Within DFT-r2SCAN, Zr₂CuAuIn₂ [P4̄m2] is found to have an energy of mixing from ZrAuIn and ZrCuIn in the F-43m structure of 12.32 meV/atom.